Computed values

SCAN gives a neutral interstitial H atom in TaMoSe₂Te₂ (P3m1) (supercell of 24 atoms) a density of electronic states g(E) within roughly 0.4 eV on either side of the Fermi level of 0.269 states/eV per atom.
PBEsol predicts that HfTi₃Si₄ (Pm) has a density of electronic states g(E) within roughly 0.4 eV on either side of the Fermi level of 0.379 states/eV per atom.
r2SCAN gives a Ga-on-Si substitution (5-fold site) in LaRhSi₃ (I4mm) (substitution level 1/15) (remark: doubtful: the average over energy may be far from the value at the Fermi level itself, and can even change the other way) a density of electronic states g(E) within roughly 0.4 eV on either side of the Fermi level of 0.309 states/eV per atom.
PBEsol predicts that ZrZn (Pmma) has a density of electronic states g(E) within roughly 0.4 eV on either side of the Fermi level of 0.507 states/eV per atom.
PBE gives metallic lithium (Fm3̄m) a density of electronic states g(E) within roughly 0.4 eV on either side of the Fermi level of 0.509 states/eV per atom, a Hill shear modulus of 5.73 GPa, a VRH Young's modulus of 15.13 GPa, a C11 of 16.56 GPa, a C12 of 12.67 GPa and a C44 of 11.36 GPa. Experiment gives Li (bcc, Im-3m) a shear modulus of 4.23 GPa. Experiment gives Li (phase not stated) a Young's modulus of 11.5 GPa (83 K, low reliability).
PBEsol predicts that a neutral Ti vacancy (site 2 of 2) in HfTi4Se10 (P-3m1) (45-atom cell) has a density of electronic states g(E) within roughly 0.4 eV on either side of the Fermi level of 0.416 states/eV per atom.
PBEsol predicts that a neutral Mo vacancy in WMoB4 (P-3m1) (48-atom cell) has a density of electronic states g(E) within roughly 0.4 eV on either side of the Fermi level of 0.274 states/eV per atom.
PBEsol predicts that beta-diniobium nitride (P3̄1m) has a density of electronic states g(E) within roughly 0.4 eV on either side of the Fermi level of 0.414 states/eV per atom.
PBEsol predicts that face-centered cubic metallic lead (remark: doubtful) has a density of electronic states g(E) within roughly 0.4 eV on either side of the Fermi level of 0.479 states/eV per atom.
PBEsol predicts that an As-on-Ge substitution in A15 niobium-germanium (substitution level 1/8) (remark: doubtful: the average over energy may be far from the value at the Fermi level itself, and can even change the other way) has a density of electronic states g(E) within roughly 0.4 eV on either side of the Fermi level of 1.056 states/eV per atom.
PBEsol gives Pt₂GeSi (Pmc2₁) a density of electronic states g(E) within roughly 0.4 eV on either side of the Fermi level of 0.261 states/eV per atom.
LDA gives ScCoSi (Pnma) a density of electronic states g(E) within roughly 0.4 eV on either side of the Fermi level of 0.541 states/eV per atom.
r2SCAN gives a neutral Cu-on-Te antisite defect in CuBiOTe (P4/nmm) (supercell of 32 atoms) a density of electronic states g(E) within roughly 0.4 eV on either side of the Fermi level of 0.176 states/eV per atom.
PBE gives a neutral Si-on-Pt antisite defect in PtPdNi₂Si₄ (Pm) (supercell of 32 atoms) a density of electronic states g(E) within roughly 0.4 eV on either side of the Fermi level of 0.351 states/eV per atom.
PBEsol predicts that Pd at a substitutional site in copper (substitution level 1/27) has a density of electronic states g(E) within roughly 0.4 eV on either side of the Fermi level of 0.269 states/eV per atom.
r2SCAN predicts that F substituting for O (site 4 of 4) in HfWO4 (Pc) (1 in 16) has a density of electronic states g(E) within roughly 0.4 eV on either side of the Fermi level of 0.326 states/eV per atom.
PBEsol gives VNbO₄ (P2₁) a density of electronic states g(E) within roughly 0.4 eV on either side of the Fermi level of 0.442 states/eV per atom, a degree of spin polarisation around E_F of 70.63 % and a largest on-site spin moment of 1.295 μ_B.
SCAN predicts that B2 MgPd has a density of electronic states g(E) within roughly 0.4 eV on either side of the Fermi level of 0.350 states/eV per atom.
PBEsol gives KIn3 (Fm-3m) (remark: doubtful) a density of electronic states g(E) within roughly 0.4 eV on either side of the Fermi level of 0.316 states/eV per atom.
r2SCAN predicts that an Au-on-Cd substitution (site 3 of 3) in Th₈Cd₃Cu (P422) (substitution level 1/6) has a density of electronic states g(E) within roughly 0.4 eV on either side of the Fermi level of 1.151 states/eV per atom.
r2SCAN predicts that Bi substituting for Sb in Ge2SbGaTe5 (P3m1) (1 in 4) has a density of electronic states g(E) within roughly 0.4 eV on either side of the Fermi level of 0.287 states/eV per atom.
PBE gives TiNbCo₄ (F4̄3m) a density of electronic states g(E) within roughly 0.4 eV on either side of the Fermi level of 1.523 states/eV per atom, a degree of spin polarisation around E_F of -11.05 % and a largest on-site spin moment of 0.425 μ_B.
r2SCAN gives Ga substituting for Si (site 2 of 4) in Si6C5Ge (Pmm2) (4.17% Ga) a density of electronic states g(E) within roughly 0.4 eV on either side of the Fermi level of 0.051 states/eV per atom.
PBEsol gives Zr₂As₃Se (P4mm) a density of electronic states g(E) within roughly 0.4 eV on either side of the Fermi level of 0.246 states/eV per atom.